First-principles data

Q: What does DFT (r2SCAN) give for Pt₄Rh (space group I4/m)?
A: The site moments (Rh) is 1.01 μB and the site moments (Pt) is 0.37 μB.

Task: estimate the DFT (r2SCAN) result for CaPuO4 (space group R-3m).
Answer: site moments (Pu) 1.94 μB

Task: estimate the DFT (r2SCAN) result for Na₂NpS₆Ti₂ (space group C2/m).
Answer: site moments (Np) 3.19 μB and site moments (Ti) 0.64 μB

Task: estimate the DFT (r2SCAN) result for EuNiGe (space group P21/c).
Answer: site moments (Eu) 6.72 μB and site moments (Ni) -0.04 μB

Q: What does DFT (r2SCAN) give for Ir₃Ni₃Ru (space group P6₃/m)?
A: The site moments (Ni) is 0.58 μB and the site moments (Ir) is 0.17 μB.

Task: estimate the r2SCAN+rVV10 result for PuRb₂Se₃ (space group C2/m).
Answer: site moments (Pu) 4.25 μB

Task: estimate the DFT (r2SCAN) result for BaKNpO₄ (space group I4mm).
Answer: site moments (Np) 1.72 μB

Task: estimate the r2SCAN+rVV10 result for Cl₅HPu (space group C2/c).
Answer: site moments (Pu) 3.88 μB

Q: What does DFT (r2SCAN) give for AgO₈P₂Pd₂ (space group Fddd)?
A: The site moments (Ag) is 0.31 μB and the site moments (Pd) is 0.16 μB.

Q: What does r2SCAN+U give for Cs₂F₆LiNi (space group C2/m)?
A: The site moments (Ni) is 0.89 μB.

Task: estimate the r2SCAN+U result for AgCl₆KU (space group P3̄1c).
Answer: site moments (U) 1.89 μB

Q: What does DFT (r2SCAN) give for AgPuS₃Sr (space group Cmcm)?
A: The site moments (Pu) is 4.76 μB.

Task: estimate the DFT (r2SCAN) result for FeCo2Zn (space group P4/mmm).
Answer: site moments (Fe) 3.02 μB, site moments (Co) 1.79 μB and site moments (Zn) -0.07 μB

Task: estimate the DFT (r2SCAN) result for AmO₄Yb (space group R3̄m).
Answer: site moments (Yb) -0.92 μB and site moments (Am) 4.18 μB

Q: What does DFT (r2SCAN) give for H₂IrLaSn (space group P6₃/mmc)?
A: The site moments (Ir) is 0.05 μB and the site moments (Sn) is 0.03 μB.

Q: What does r2SCAN+U give for F₆K₄Mn (space group R3̄c)?
A: The site moments (Mn) is 4.26 μB and the site moments (F) is 0.03 μB.